Computed values

WC predicts that Hg2Zn2S3Se (#156) has a volume of 23.1 Å^3/atom.